{"formula": "P-3m1 SrMg2As2 (10-11) with a Fm-3m Al (111) overlayer", "xc": "r2SCAN+rVV10 with HSE06 band edges", "remark": "this method failed a lab check: a barrier's change between two metals on one substrate", "n-type Schottky barrier height [eV]": 0.841, "p-type Schottky barrier height [eV]": 1.02}
{"formula": "Li2CO3 (001) (zabuyelite structure)–Sb (0001) interface", "xc": "r2SCAN+rVV10", "remark": "this method failed a lab check: a work of adhesion's change between two substrates", "separation work [J m⁻²]": 0.210, "work of adhesion W_ad (at most 2γ_metal) [J m⁻²]": 0.211, "wetting angle [deg]": 107}
{"formula": "Be2Ge2SbP3", "sg": "C2", "xc": "HSE06", "theoretical electronic band gap [eV]": 1.07}
{"formula": "GaAsSb (Sb fraction 0.0625)/In0.25Ga0.75As0.9375Sb0.0625 heterojunction (substrate: GaAs(001))", "xc": "HSE06 with spin–orbit coupling", "conduction band offset E_c(In0.25Ga0.75As0.9375Sb0.0625) − E_c(GaAs0.9375Sb0.0625) [eV]": -0.191, "valence band offset E_v(GaAs0.9375Sb0.0625) − E_v(In0.25Ga0.75As0.9375Sb0.0625) [eV]": -0.103, "theoretical band gap of GaAs0.9375Sb0.0625 [eV]": 1.13, "theoretical band gap of In0.25Ga0.75As0.9375Sb0.0625 [eV]": 0.839}
{"formula": "Fm-3m Pd(110) on Pnma LaYO3(100)", "xc": "r2SCAN+rVV10 with HSE06 band edges", "remark": "this method failed a lab check: a barrier's change between two metals on one substrate", "n-type Schottky barrier height [eV]": 3.64, "p-type Schottky barrier height [eV]": 2.72}
{"formula": "ZnSeO3(H2O) (2L)", "xc": "r2SCAN+rVV10", "remark": "this method failed a lab check: normal stiffness", "normal stiffness per unit area [GPa/nm]": 57.5}
{"formula": "Si0.71875Ge0.28125/Si0.8125Ge0.1875 on Si(001)", "xc": "HSE06 with spin–orbit coupling", "conduction band offset E_c(Si0.8125Ge0.1875) − E_c(Si0.71875Ge0.28125) [eV]": -0.0327, "valence band offset E_v(Si0.71875Ge0.28125) − E_v(Si0.8125Ge0.1875) [eV]": 0.0984, "theoretical band gap of Si0.71875Ge0.28125 [eV]": 0.915, "theoretical band gap of Si0.8125Ge0.1875 [eV]": 0.980}
{"formula": "I-42d ZnSnAs2 (101) covered by Pnma SrZnO2 (001)", "xc": "r2SCAN+rVV10 with HSE06 band edges", "valence band offset E_v(SrZnO2) − E_v(ZnSnAs2) [eV]": -2.69, "conduction band offset E_c(SrZnO2) − E_c(ZnSnAs2) [eV]": 0.522}
{"formula": "R-3m AgInO2 (01-12) covered by F-43m InSb (100)", "xc": "r2SCAN+rVV10 with HSE06 band edges", "valence band offset E_v(InSb) − E_v(AgInO2) [eV]": 1.75, "conduction band offset E_c(InSb) − E_c(AgInO2) [eV]": 0.220}
{"formula": "Pnma Ni2Si (001)/P63/mmc Mg (10-11) interface", "xc": "r2SCAN+rVV10", "ideal work of separation (W_sep) [J m⁻²]": 3.16, "shortest interatomic distance across the interface [Å]": 2.52, "ΔΦ (Ni2Si relative to Mg) [eV]": 0.836}
{"formula": "Y3Si5/InGaAs2 (001) metal-semiconductor junction", "xc": "r2SCAN with HSE06 band edges", "remark": "this method failed a lab check: a barrier's change between two contacts on one III–V crystal; this method failed a lab check: a barrier's change between two nitrides or other such compounds on Si or Ge", "n-type Schottky barrier height [eV]": -0.361, "p-type Schottky barrier height [eV]": 0.880}
{"formula": "SrZrO3/LaScO3 heterojunction (substrate: LaScO3(001))", "xc": "a dielectric-dependent hybrid with spin–orbit coupling", "valence band offset E_v(SrZrO3) − E_v(LaScO3) [eV]": -0.536, "theoretical band gap of SrZrO3 [eV]": 5.90, "theoretical band gap of LaScO3 [eV]": 6.17}
{"formula": "Pm-3m ThRh3 (110)/Pm-3m YbPd (110) interface", "xc": "r2SCAN+rVV10", "ideal work of separation (W_sep) [J m⁻²]": 3.33, "shortest interatomic distance across the interface [Å]": 2.64, "ΔΦ (ThRh3 relative to YbPd) [eV]": 0.993}
{"formula": "Fm-3m VN (100)/Immm CsS (011) interface, lattice match 2", "xc": "r2SCAN+rVV10", "shortest interatomic distance across the interface [Å]": 3.02, "potential step due to the interface dipole [eV]": 1.57}
{"formula": "Pna21 BeSiN2(010) on Fm-3m KI(110)", "xc": "r2SCAN+rVV10 with HSE06 band edges", "valence band offset E_v(BeSiN2) − E_v(KI) [eV]": -0.704, "conduction band offset E_c(BeSiN2) − E_c(KI) [eV]": 1.09}
{"formula": "WC-terminated W2C (110) (ζ-Fe2N structure)–Ag (001) interface", "xc": "r2SCAN+rVV10", "separation work [J m⁻²]": 2.32, "work of adhesion W_ad (at most 2γ_metal) [J m⁻²]": 2.32, "wetting angle [deg]": 38.0, "metal–substrate distance [Å]": 1.72}